## Cl$_4$I$_2$Rb$_2$Se (I4/m, no. 87)
r2SCAN+rVV10 results
volume: 32 Å³/atom

## MgAg5Ga (P4/mmm)
r2SCAN results
volume: 18 Å³/atom

## Ga$_5$Rh$_9$Y$_4$ (R$\bar{3}$m, no. 166)
r2SCAN results
volume: 17 Å³/atom

## O$_6$PbPtPu (P$\bar{3}$1c, no. 163)
r2SCAN results
volume: 15 Å³/atom

## Pd$_2$Pt$_3$Sb$_2$ (C2/m, no. 12)
r2SCAN results
volume: 18 Å³/atom

## CuPuBr5 (C2/c)
r2SCAN+U+rVV10 results
volume: 33 Å³/atom

## AlAsNi$_5$ (P4/mmm, no. 123)
r2SCAN results
volume: 12 Å³/atom

## Br$_8$Ce$_2$In (C2/m, no. 12)
r2SCAN+U results
volume: 34 Å³/atom

## H$_6$KNiRb (P3m1, no. 156)
r2SCAN+rVV10 results
volume: 14 Å³/atom

## ordered Hf$_{0.5}$Zr$_{0.5}$Pt$_3$ (P6$_3$/mmc, no. 194)
r2SCAN results
volume: 16 Å³/atom

## La3MnCo8 (R3m)
r2SCAN results
volume: 16 Å³/atom

## CuMgNiSn (F$\bar{4}$3m, no. 216)
r2SCAN results
volume: 15 Å³/atom